| crystal | system | functional | remark | result |
|---|---|---|---|---|
| amorphous Ga-Zn-O with Ga:Zn = 2:1 | O atom (bonded to 2 Ga and 1 Zn; 3.11 Å from the defect) at interstitial H (charge +1; as a hydroxyl; nearest metals Zn at 2.3 Å, Ga at 2.4 Å, Zn at 2.8 Å, Ga at 3.0 Å and Ga at 3.1 Å) | HSE06 on r²SCAN geometries | such values missed their lab check; a learned potential made the glass | ¹⁷O C_Q 5.51 MHz |
| sapphire (Al2O3) | C(O)–Hf(Al) complex, charge 0, C1 symmetry, local vibrational mode: the only one | HSE06 at r²SCAN's lattice | its lab check passed, but had no case like this | mode frequency (harmonic) 949 1/cm |
| (101)-oriented α-cristobalite SiO2 with a single-silanol surface concentration of 4.9 × 10¹⁴ cm⁻² | O atom (in C4FeO4; bonded to C; O-C 1.15 Å; one of 2 alike) of the adsorbed product of the step Fe(CO)5 → Fe(CO)4* + CO, surface coverage 0.61 nm⁻² | PBEsol ΔSCF on r²SCAN+rVV10 geometries | its lab check passed, but had no case like this; the product may have lower forms; less sure, as electrons probably drifted into a level that the hole pulls down | O 1s BE (vs. E_vac of the adsorbate-free surface, one-point calibration to experiment) 538.59 eV; binding energy offset of the oxygen 1s photoemission peak from the substrate's own peak 0.65 eV |
| the reaction RhCl(CO)* → RhCl* + CO* on Si-terminated MnP-type RhSi(011) (axes b < a < c) precovered with 15.2 Si per nm² | 1.58 nm² cell | optB88-vdW//rev-vdW-DF2 | this method puts whole depositions too far uphill; an adsorbed state may be short-lived; the surface itself rearranges | reaction energy with each species adsorbed separately 0.28 eV |
| gaseous RuCp2 | name: bis(cyclopentadienyl)ruthenium | G0W0@ωB97X-D3(BJ)//ωB97X-D3(BJ) | not checked against measurements | vertical ionization energy from occupied level 13 (counted from the HOMO, degenerate levels as one) 26.8 eV |
| H3PO4-promoted Si–N hydrolysis of the silicon nitride model cluster SiF3-NHSi(OH)3 in water | with 3 extra explicit water molecules and 1 M etchant, via an associative route | LC-ωPBE-D3(BJ)/SMD//B3LYP-D4 | this method missed its lab check; in ωB97M-V/SMD it lies below a neighboring minimum, so is no barrier from that side | relative Gibbs energy of TS4 (hydrogen transfer, 25 °C, separated reactants taken as zero) -33.8 kJ/mol; free energy of TS5 (2 H transfers) relative to isolated reactants at 25 °C 14.5 kJ/mol |
| one additional N atom incorporated in an amorphous Ti35Al15N50 matrix | averaged over cells | DFT-r2SCAN | not checked against measurements; an unconverged hop may be higher; exchange with the host's own atoms wasn't searched, and may be easier; a learned potential made the glass | zero-point correction to the activation energy of permeation from N2 gas 0.00 eV; ZPE correction to ED -0.02 eV |
| TiO2(001) (anatase, hydroxylated, terminal OH at 4.7 nm⁻²) | Br atom (in Br2HOTi; bonded to Ti; one of 2 alike) of the adsorbed product of the step O-TiBr3* + H2O → O-TiBr2(OH)* + HBr (earlier: TiBr4 binds at O-H and loses Br as HBr), surface coverage 0.78 nm⁻² | r²SCAN ΔSCF on r²SCAN+rVV10 geometries | not checked against measurements; the real surface's full reconstruction is left out; the product may have lower forms | ΔBE(Br 3d5/2) vs. Br bonded to Ti in TiBr4(g) -1.77 eV; initial-state term of ΔEB(Br 3d5/2) relative to Br attached to Ti in TiBr4 gas -0.78 eV; core-hole screening part of the Br 3d5/2 CLS relative to Br bonded to Ti in an isolated TiBr4 molecule -0.99 eV |